Simulation summary

- amorphous In-Ga-Zn-O (In:Ga:Zn = 5:1:6), O atom (bonded to 2 In and 2 Zn; 3.37 Å from the defect) at an O vacancy holding two H (charge 0; as one H on metal and a hydroxyl; the missing O was bonded to 2 In and 1 Ga; nearest metals Ga at 1.9 Å, In at 2.3 Å, In at 2.5 Å, Zn at 3.2 Å and Zn at 3.8 Å): LAK on r²SCAN geometries (remark: such values missed their lab check; a learned potential made the glass; it may ionize in a larger cell) nuclear quadrupole coupling constant C_Q of ¹⁷O 4.38 MHz
- amorphous In-Ga-Zn-O (In:Ga:Zn = 2:3:1), O atom (bonded to 1 In and 2 Ga; 2.78 Å from the defect) at an O vacancy (charge 0; the missing O was bonded to 1 In, 2 Ga and 1 Zn; nearest metals In at 1.6 Å, Ga at 1.7 Å, Ga at 2.3 Å, Zn at 2.8 Å and Ga at 3.4 Å): r2SCAN (remark: such values missed their lab check; a learned potential made the glass) nuclear quadrupole coupling constant C_Q of ¹⁷O 3.66 MHz, ηQ 0.52
- amorphous In-Ga oxide (In:Ga = 1:5), O atom (bonded to 2 In and 1 Ga; 3.78 Å from the defect) at interstitial H (charge -1; as H on metal; nearest metals Ga at 1.5 Å, Ga at 2.2 Å, Ga at 2.6 Å, Ga at 3.2 Å and Ga at 3.3 Å): LAK on r²SCAN geometries (remark: such values missed their lab check; a learned potential made the glass; usually not the lowest form at this charge) nuclear quadrupole coupling constant C_Q of ¹⁷O 5.35 MHz
- amorphous In-Zn oxide (In:Zn = 2:1), O atom (bonded to 3 In and 1 Zn; 2.72 Å from the defect) at an O vacancy holding one H (charge +1; as H on metal; the missing O was bonded to 2 In and 2 Zn; nearest metals Zn at 1.8 Å, Zn at 2.0 Å, In at 2.1 Å, In at 3.0 Å and In at 3.7 Å): HSE06 on r²SCAN geometries (remark: such values missed their lab check; a learned potential made the glass; includes a lasting rearrangement of the glass) nuclear quadrupole coupling constant C_Q of ¹⁷O 3.06 MHz
- amorphous InZnO_x (In/Zn = 1/2), O atom (bonded to 2 In and 2 Zn; 2.45 Å from the defect) at an O vacancy with one H 2.9 Å away (charge -1; as H on metal; the missing O was bonded to 1 In and 3 Zn; the metals nearest to the vacant site are Zn at 1.5 Å, Zn at 1.6 Å, Zn at 1.9 Å, In at 2.7 Å and In at 2.9 Å): LAK on r²SCAN geometries (remark: such values missed their lab check; a learned potential made the glass; metals trap two of the electrons, and in HSE06 such forms are almost never as stable as charge +1) nuclear quadrupole coupling constant C_Q of ¹⁷O 2.66 MHz
- amorphous In-Ga-Zn-O (In:Ga:Zn = 2:1:2), O atom (bonded to 3 In and 1 Zn; 3.42 Å from the defect) at an O vacancy (charge +2; the missing O was bonded to 2 In and 1 Ga; nearest metals Ga at 2.0 Å, In at 2.2 Å, In at 2.5 Å, Ga at 3.3 Å and Zn at 3.6 Å): HSE06 on r²SCAN geometries (remark: such values missed their lab check; a learned potential made the glass; includes a lasting rearrangement of the glass) nuclear quadrupole coupling constant C_Q of ¹⁷O -1.37 MHz
- amorphous GaZnO_x (Ga/Zn = 5/1), O atom (bonded to 2 Ga and 1 Zn; 3.53 Å from the defect) at interstitial H (charge -1; as a hydroxyl; nearest metals Ga at 2.4 Å, Ga at 2.5 Å, Ga at 2.9 Å, Ga at 3.0 Å and Ga at 3.2 Å): r2SCAN (remark: such values missed their lab check; a learned potential made the glass; metals trap two of the electrons; includes a lasting rearrangement of the glass; the sign means little, as η is near 1) nuclear quadrupole coupling constant C_Q of ¹⁷O -5.14 MHz, ηQ 0.98
- amorphous In-Ga-Zn oxide (In:Ga:Zn = 1:1:2), O atom (bonded to 1 In, 1 Ga and 2 Zn; to 1 In, 1 Ga and 1 Zn without the defect; 2.80 Å from the defect) at interstitial H (charge +1; as a hydroxyl; nearest metals Zn at 2.4 Å, Zn at 2.4 Å, Zn at 2.5 Å, In at 2.7 Å and Zn at 2.8 Å): LAK on r²SCAN geometries (remark: such values missed their lab check; a learned potential made the glass; includes a lasting rearrangement of the glass) nuclear quadrupole coupling constant C_Q of ¹⁷O 1.99 MHz
- amorphous In-Zn oxide (In:Zn = 1:1), O atom (bonded to 3 In and 1 Zn; to 2 In and 2 Zn without the defect; 2.01 Å from the defect) at an O vacancy with one H 4.1 Å away (charge -1; as H on metal; the missing O was bonded to 2 In and 2 Zn; the metals nearest to the vacant site are Zn at 1.6 Å, In at 1.8 Å, In at 2.5 Å, In at 3.1 Å and Zn at 3.3 Å): LAK on r²SCAN geometries (remark: such values missed their lab check; a learned potential made the glass; metals trap two of the electrons, and in HSE06 such forms are almost never as stable as charge +1) nuclear quadrupole coupling constant C_Q of ¹⁷O -0.86 MHz
- amorphous In-Ga-Zn-O (In:Ga:Zn = 2:1:3), O atom (bonded to 1 In and 3 Zn; 3.71 Å from the defect) at interstitial H (charge -1; as H on metal; nearest metals Zn at 1.9 Å, In at 1.9 Å, Zn at 2.1 Å, Zn at 2.2 Å and In at 3.4 Å): LAK on r²SCAN geometries (remark: such values missed their lab check; a learned potential made the glass; usually not the lowest form at this charge; includes a lasting rearrangement of the glass; the sign means little, as η is near 1) nuclear quadrupole coupling constant C_Q of ¹⁷O 1.63 MHz
- amorphous InGaO_x (In/Ga = 3/1), O atom (bonded to 1 In and 2 Ga at 1.87 to 2.20 Å), sample 5, generated by quenching, no defect introduced: r2SCAN (remark: such values missed their lab check; a learned potential made the glass) nuclear quadrupole coupling constant C_Q of ¹⁷O 3.81 MHz, ηQ 0.88
- amorphous GaZnO_x (Ga/Zn = 1/1), O atom (bonded to 3 Ga; 3.33 Å from the defect) at interstitial H (charge -1; as a hydroxyl; nearest metals Zn at 2.2 Å, Zn at 2.4 Å, Ga at 2.5 Å, Ga at 3.0 Å and Ga at 3.0 Å): HSE06 on r²SCAN geometries (remark: such values missed their lab check; a learned potential made the glass; metals trap two of the electrons; includes a lasting rearrangement of the glass) nuclear quadrupole coupling constant C_Q of ¹⁷O 5.70 MHz
- amorphous GaZnO_x (Ga/Zn = 2/1), O atom (bonded to 2 Ga and 1 Zn; 3.64 Å from the defect) at an O vacancy holding one H (charge +1; as H on metal; the missing O was bonded to 2 Ga and 1 Zn; nearest metals Ga at 1.7 Å, Zn at 2.0 Å, Ga at 2.5 Å, Zn at 2.9 Å and Ga at 3.1 Å): r2SCAN (remark: such values missed their lab check; a learned potential made the glass; includes a lasting rearrangement of the glass) nuclear quadrupole coupling constant C_Q of ¹⁷O 6.04 MHz, ηQ 0.41
- amorphous InGaO_x (In/Ga = 1/1), O atom (bonded to 3 In and 1 Ga; 2.33 Å from the defect) at an O vacancy holding one H (charge -1; as H on metal; the missing O was bonded to 3 In and 1 Ga; nearest metals Ga at 1.7 Å, In at 2.0 Å, In at 2.4 Å, In at 2.7 Å and In at 2.9 Å): LAK on r²SCAN geometries (remark: such values missed their lab check; a learned potential made the glass; the structure isn't a minimum in HSE06; it may ionize in a larger cell; metals trap two of the electrons, and in HSE06 such forms are almost never as stable as charge +1) nuclear quadrupole coupling constant C_Q of ¹⁷O -1.60 MHz
- amorphous In-Ga-Zn-O (In:Ga:Zn = 1:4:1), O atom (bonded to 3 Ga; 3.76 Å from the defect) at an O vacancy holding two H (charge 0; as two H on metals; the missing O was bonded to 1 In, 1 Ga and 2 Zn; nearest metals Zn at 1.9 Å, Zn at 2.0 Å, In at 2.2 Å, Ga at 2.3 Å and Ga at 3.6 Å): LAK on r²SCAN geometries (remark: such values missed their lab check; a learned potential made the glass; includes a lasting rearrangement of the glass) nuclear quadrupole coupling constant C_Q of ¹⁷O 5.85 MHz
- amorphous In-Ga-Zn-O (In:Ga:Zn = 3:1:1), O atom (bonded to 3 In and 1 Zn at 2.03 to 2.22 Å), sample 8, generated by quenching, no defect introduced: r2SCAN (remark: such values missed their lab check; a learned potential made the glass) nuclear quadrupole coupling constant C_Q of ¹⁷O 2.31 MHz, ηQ 0.71